At the rev-vdW-DF2//r2SCAN+rVV10 level, the ligand transfer F* + SnCl4 → Cl* + SnFCl3, which hands Cl to a top In atom (originally bonded to 6 F) on InF<sub>3</sub> surface with (01-12) orientation (1.17 nm² cell) (remark: r2SCAN+rVV10 missed its lab check on barriers; a higher saddle may lie on the way; a lower path may exist; a more strongly bound state lies off this path; the barrier may be largely the molecule's release from another site; the saddle may be that of another motion) shows an E<sub>a</sub>,overall (largest rise from any state to a later one, incl. desorption) of 1.18 eV. According to RPBE + harmonic transition-state theory on rescaled rev-vdW-DF2 geometries and vibrations, inward diffusion of F at the Si-terminated PtSi(011) surface (axes b < a < c, 1.3 F atoms/nm², from its most stable site up to 2.37 Å deep to that 2.37 to 4.73 Å deep) (remark: not checked against measurements) has a log₁₀[k(200 °C)/s⁻¹] of -7.1, a log₁₀[k(300 °C)/s⁻¹] of -3.6 and a log₁₀[k(400 °C)/s⁻¹] of -1.2. At the GGA-PBEsol level, Ru substituting for Al at the Σ5 (210)[001] symmetric tilt grain boundary in CsCl-type RuAl (0.84 solute atoms per nm²) (remark: not checked against measurements) shows an E<sub>seg</sub> at the most stable site vs. the same site type in bulk RuAl (negative if bound) of -0.83 eV. At the rev-vdW-DF2//r2SCAN+rVV10 level, the etch step (*Ge)(*GeCl)(*Si)SiCl → (*Ge)(*Si)SiCl2 + *Ge (Cl moving from its neighbour; once the site has reacted with 1 Cl2) on bare Si<sub>0.5</sub>Ge<sub>0.5</sub>(100) surface, buckled-dimer p(2×2) phase (1.22 nm² cell) (remark: not checked against measurements; one random arrangement of the alloy) shows a reaction energy of 0.92 eV. At the r2SCAN on r2SCAN+rVV10 geometries level, an M-phase (P21/c) Hf<sub>0.5</sub>Zr<sub>0.5</sub>O<sub>2</sub> (001) film with 6 layers of metal ions and vacuum on both sides (Hf and Zr in alternate planes, 2×1 cell, bare, doped with 2 Nd for Hf and 1 O vacancy per 53 Å² cell, dopants in the middle layers) (remark: not checked against measurements) shows a Nd incorporation energy from hexagonal Nd<sub>2</sub>O<sub>3</sub> with monoclinic HfO<sub>2</sub> formed of 0.414 eV per Nd. At the HSE06 ΔSCF level, an N atom (bonded to 3 Si at 1.72 to 1.77 Å; 3.8 Å from the defect's centre; 1.7 Å into the amorphous Si4O5N2 from the interface) at a Si dangling bond (backed by three Si, a model of the Pb1 centre) with added O (charge +1; 0.5 Å into the Si from the interface) in a stack of Si(001) with an overlayer of Si<sub>4</sub>O<sub>5</sub>N<sub>2</sub> (remark: atoms' shifts narrowly missed their lab check; one small model of the interface) shows a N 1s chemical shift from the average binding energy in the bulk-like region of the amorphous Si<sub>4</sub>O<sub>5</sub>N<sub>2</sub> in the absence of the defect of 0.00 eV. At the GGA-PBEsol level, lithium and tantalum co-doped zinc blende GaN, 12.5 at.% Li and 12.5 at.% Ta on the cation sublattice (stress-free, one quasi-random Ga36Li6Ta6N48 cell) (remark: not checked against measurements) shows an energy relative to the wurtzite phase of -47.3 meV per formula unit. According to harmonic transition-state theory on RPBE//rev-vdW-DF2, the elementary step HBr* → Br* + H* on the Al-terminated Al<sub>3</sub>Ti(110) surface bearing 8.6 pre-adsorbed Br per nm² (1.4 nm² cell) (remark: the layer has a lower arrangement that the search missed; the surface itself rearranges; counts from the reactant's rearranged layer; may include a further rebuilding of the surface) has a log10(s<sub>r</sub>) at 300 °C, with s<sub>r</sub> the reactive sticking coefficient without blocking by the layer of -16.7. According to r²SCAN, the N<sub>O</sub>–Ga<sub>i</sub> pair in β-Ga<sub>2</sub>O<sub>3</sub> (in its lowest form at each charge) (remark: not checked against measurements) has a lowest principal value of the defect elastic dipole, q = +2, Fermi energy at the valence-band maximum (expansion positive) of 13.1 eV, a middle of the three eigenvalues of the elastic dipole P, charge state q = +2, Fermi level pinned at the VBM, P > 0 for expansion of 19.6 eV and a largest eigenvalue of the defect force-dipole tensor at charge +2, with the Fermi level at the valence band edge (positive when the defect expands the lattice) of 22.3 eV. At the r2SCAN+rVV10 level, the Co adatom on pseudomorphic 2 ML Pd/Mo(110) (remark: this method missed its lab check on metal adatoms; the added element's arrangement is assumed; one such structure, met by chance) shows an adsorption energy vs. the gas-phase atom in the incorporated or restructured geometry of -4.029 eV. At the r2SCAN with HSE06 band edges level, Pd<sub>Cd</sub> in hawleyite (CdS) (with the pure elements as reservoirs) (remark: not checked against measurements) shows a formation energy (E<sub>F</sub> = E<sub>g</sub>/2) of 2.50 eV and a thermodynamically stable charge state at E<sub>F</sub> = E<sub>VBM</sub> + E<sub>g</sub>/2 of 0.00 e. According to HSE, an O vacancy near the interface of Hf<sub>0.5</sub>Zr<sub>0.5</sub>O<sub>2</sub>/SiO<sub>2</sub> on Si(001) (2.1 Å into the amorphous SiO2 from interface 2, the first interface of SiO2 with Hf0.5Zr0.5O2, at a site bonded to 2 Si) (remark: one site in one model; one charge is only metastable; includes a wider rearrangement of the stack; this method missed its lab check) has a thermodynamic transition level ε(+2/0) relative to the Si valence band maximum of -0.09 eV, an E<sub>C</sub> − E<sub>t</sub> (+2/0, Si) of 1.21 eV, a (+2/0) charge transition level above the VBM of amorphous SiO<sub>2</sub> of 3.55 eV, a thermodynamic transition level (+2/0), energy below the conduction band minimum of amorphous SiO<sub>2</sub> of 3.92 eV, a (+2/0) charge transition level above the VBM of amorphous Hf<sub>0.5</sub>Zr<sub>0.5</sub>O<sub>2</sub> of 3.02 eV and a thermodynamic transition level (+2/0), energy below the conduction band minimum of amorphous Hf<sub>0.5</sub>Zr<sub>0.5</sub>O<sub>2</sub> of 2.29 eV. At the GGA-PBEsol level, As migration along the fcc Ir Σ11 (113)[1-10] symmetric tilt GB (remark: the same calculation in r2SCAN missed its lab check) shows an activation energy Q for diffusion parallel to [1-10], incl. any defect formation of 2.83 eV. At the r²SCAN level, an O atom (bonded to 2 In and 1 Ga; 2.81 Å from the defect) at an O vacancy holding one H (charge +1; as H on metal; the missing O was bonded to 3 Ga; nearest metals Ga at 1.7 Å, Ga at 1.9 Å, Ga at 2.4 Å, Ga at 3.6 Å and Ga at 3.8 Å) in non-crystalline In–Ga–Zn oxide with [In]:[Ga]:[Zn] = 1:4:1 (remark: such values missed their lab check; a learned potential made the glass) shows an electric quadrupole coupling constant C_Q of the O-17 nucleus of 5.22 MHz and an asymmetry parameter of the nuclear quadrupole interaction of 0.45. At the r2SCAN+rVV10 level, the band of the skeletal bend at CH bonded to two C and two W (mixed with the W-C stretch of CH bonded to two C and W; one mode per cell) at the reacting site after the step RuCp2 → Ru(C5H5)* + C5H5* on pristine W(110) (1.1 nm² cell) (remark: not checked against measurements; the product may have lower forms) shows an infrared intensity per cell for polarization perpendicular to the surface of 0.1 km/mol. At the r²SCAN level, an In atom (neighbours O at 2.05, 2.11, 2.12, 2.20 and 2.33 Å; nearest metal Zn at 3.03 Å; 2.74 Å from the defect) at interstitial H (charge +1; as a hydroxyl; nearest metals In at 2.6 Å, In at 2.6 Å, In at 2.7 Å, Zn at 2.8 Å and Zn at 2.9 Å) in amorphous indium-zinc oxide (2:1 In:Zn) (remark: not checked against measurements; a learned potential made the glass; without the cell's charged background, about 0.2 eV higher per unit of positive charge; with the core hole its sign may differ) shows a ΔE<sub>B</sub>(In 1s, initial state) with respect to the pristine-film In average of 0.33 eV and an In 1s BE shift (initial state only, same atom, defective minus pristine) of 0.48 eV. According to r²SCAN, boundary diffusion of O along the Σ5 (001) TGB in face-centered cubic Cu (remark: this method missed its lab check) has an interstitial O E<sub>m</sub> ∥ [310] of 0.25 eV and an interstitial O E<sub>m</sub> ∥ [-130] of 0.24 eV. At the rev-vdW-DF2 level, the reaction HF* + O* → OH* + F* on Rh(100) (remark: not checked against measurements) shows a ΔE of reaction with adsorbates at infinite separation of -0.48 eV. According to RPBE, an O vacancy near the interface of SiO2 on the polar faces of GaN (6.1 Å into the amorphous SiO2 from interface 1, the Ga face, (0001), of GaN against SiO2, total charge 0, reaction: Si-Si + HF → Si-F + H-Si) (remark: one path at one site in one model; may include a change elsewhere in the stack; not checked against measurements) has an E<sub>a</sub>,fwd of 1.19 eV, a backward barrier of 3.89 eV and a total-energy change from initial to final state of -2.69 eV. At the r2SCAN+rVV10 level, the band of the Si-O stretch of OH bonded to Si (mixed with the Si-O stretch of O bonded to Ru and Si; the highest in wavenumber of 3 such; one mode per cell) at the reacting site after the step O-H* + O-Ru(C5H5)* → (O)2Ru* + CpH (earlier: RuCp2 binds at O-H and loses Cp as CpH) on a-SiO<sub>2</sub> with 4.1 surface OH sites per nm² (1.5 nm² cell) (remark: not checked against measurements; one small patch, and a learned potential made the glass; the product may have lower forms) shows an infrared intensity per cell for polarization perpendicular to the surface of 4.9 km/mol. According to LDA, antipolar orthorhombic (Pbca) Hf0.25Zr0.75O2 with Al on 12.5% of the cation sites and compensating vacancies on 3.12% of the O sites (stress-free, one quasi-random Zr21Hf7Al4O62 cell) (remark: not checked against measurements; a more distorted form of the stress-free polar phase is lower) has a relative energy with respect to the ferroelectric Pca2_1 phase of -3.5 meV per formula unit. At the GGA-PBEsol level, Mo at the Ir(111)/β-Si<sub>3</sub>N<sub>4</sub>(0001) coincidence interface (one solute atom per 1.60 nm², matched at 25:3 surface cells, rotated by 30°, Si3N4 strained by 3.2% and 3.2%) (remark: the same calculation in r2SCAN missed its lab check; an idealized interface, with no sites tried inside the Si3N4; the fracture surfaces are metastable) shows a Rice-Wang strengthening energy per solute atom (positive = strengthening, negative = embrittling), solute remaining on the Ir surface of 0.04 eV. According to r2SCAN on HSE06 geometries, the Ca<sub>Hf</sub>–N<sub>O</sub> pair in monoclinic HfO<sub>2</sub> (P2<sub>1</sub>/c, monoclinic) (charge -2, spin 1/2, on the O site with 4 Hf at a mean 2.20 Å, about C1 symmetry, nucleus: Hf with 6 O at 2.04 to 2.30 Å and 1 N at 2.14 Å, 2.14 Å from the atom with the most spin) (remark: the isotropic part lacks core polarization) has a ¹⁷⁷Hf isotropic hyperfine parameter a<sub>iso</sub> of -22.5 MHz and a ¹⁷⁷Hf anisotropic hyperfine parameter b (A∥ = a + 2b) of 0.94 MHz. According to PBE0-D3(BJ)//ωB97X-D3(BJ), gas-phase SiH<sub>2</sub>Cl<sub>2</sub> activation by Ru(CH<sub>2</sub>CHCH<sub>2</sub>)<sub>2</sub> through oxidative addition to yield Ru(CH<sub>2</sub>CHCH<sub>2</sub>)<sub>2</sub>(SiH<sub>2</sub>Cl)Cl (remark: the same calculation in ωB97M-V missed its lab check on activation energies) has a singlet TS enthalpy at 298 K with respect to the isolated reactants (step 2 of 2) of -57.3 kJ/mol. According to ωB97X-D3(BJ), the transition state for conversion of Sn(CH<sub>3</sub>O)Cl<sub>3</sub> and CH<sub>3</sub>OH into Sn(CH<sub>3</sub>O)<sub>2</sub>Cl<sub>2</sub> and HCl by homogeneous vapor-phase protonolysis (singlet path) has a bond-breaking Sn···Cl distance of 2.97 angstrom, a Sn–Cl Mayer BO (bond being broken) of 0.32, a bond-breaking H···O distance of 1.34 angstrom, a H–O Mayer BO (bond being broken) of 0.27, a length of the forming Sn–O bond of 2.00 angstrom and a BO_Mayer(Sn–O) of the forming bond of 0.70. According to DD-PBE0 on HSE06 geometries, the Fe<sub>Ga</sub>–S<sub>N</sub> pair in wurtzite GaN (P6<sub>3</sub>mc, hexagonal) (charge 0, spin 2, about Cs symmetry, nucleus: S with 3 Ga at 2.23 to 2.24 Å and 1 Fe at 2.29 Å, part of the defect, 2.29 Å from the atom with the most spin) has a quadrupole coupling constant (QCC) eQV_zz/h for sulfur-33 of 5.88 MHz and a Voronoi spin population of the atom of 0.059 electrons. According to LAK on r2SCAN geometries, rutile GeO2 (P42/mnm) with Cl on 3.12% of the O sites (2.2×10²¹ cm⁻³) (periodic array of neutral dopants, at the undoped r2SCAN lattice, no spin-orbit coupling) (remark: not checked against measurements) has a v<sub>doped</sub>/v<sub>undoped</sub> (band velocity at the Fermi surface, supercell folding corrected) of 0.91, a spectral weight retained by the unfolded band at E<sub>F</sub> of 93 %, a proportion of the band's wavefunction weight on Cl sites at E = E<sub>F</sub> of 3.1 % and a projected weight of the undoped band on the atom to be replaced, at the Fermi surface of 1.4 %. According to PBEsol on HSE06 geometries, the model's 2 O atoms bonded to two Hf, one Ga and one In in the amorphous HfO2 in a stack of amorphous HfO2 on amorphous InGa3Zn2O8 (remark: atoms' shifts narrowly missed their lab check; one small model of the interface) has a mean initial-state O 1s BE shift vs. the mean line inside the a-HfO<sub>2</sub> of 0.22 eV, a min ΔE<sub>B</sub>(O 1s, initial state) relative to the amorphous HfO<sub>2</sub> interior mean of -0.10 eV and a highest initial-state O 1s binding energy shift with respect to the average inside the a-HfO<sub>2</sub> of 0.55 eV. At the r2SCAN+rVV10 with HSE06 band edges level, Na on Ge's site in Ge4Se3S (P-1) (an ordered alloy, on the 2i site with 1 S + 2 Se neighbours at a mean 2.53 Å, in the growth that favours it most, with chemical potentials relative to the elements of -2.17 eV for Na and 0 eV for Ge) (remark: not checked against measurements) shows a defect formation energy ΔH<sub>D</sub>,q (q = -1, E<sub>F</sub> = E<sub>V</sub>) of 1.06 eV and a formation energy (E<sub>F</sub> = E<sub>g</sub>/2) of 0.33 eV. According to PW6B95-D3(BJ)//ωB97X-D3(BJ), the gas-phase protolysis WH2Cp2 + HN(CH3)2 → WH(N(CH3)2)Cp2 + H2 (remark: the same calculation in ωB97M-V missed its lab check on transition metals' reaction enthalpies) has a molar reaction enthalpy Δ<sub>r</sub>H at T = 298 K of 35.9 kJ/mol. At the rev-vdW-DF2 level, the Ru(10-11) slab with a single Co-for-Ru substitution at 4.4 Å depth (remark: a lower magnetic state may have been missed) shows a perpendicular height of cobalt measured from the outermost atoms of the clean surface of -4.39 angstrom, an off-site displacement of Co of 0.02 angstrom, a nearest-neighbor Co–Ru distance of 2.61 angstrom, a q<sub>Bader</sub>(Co) of 0.07 e, a change in slab magnetic moment Δμ of 0.0 Bohr magnetons and a Δr<sub>max</sub> (host atoms) of 0.05 angstrom. According to PBE0-D3(BJ)//ωB97X-D3(BJ), the gas-phase dissociative electron attachment e⁻ + AlMe2(hmds) → AlMe(hmds) + CH3⁻ (hmds: bis(trimethylsilyl)amido) (remark: not checked against measurements) has a 0 K thermochemical threshold energy of 3.54 eV.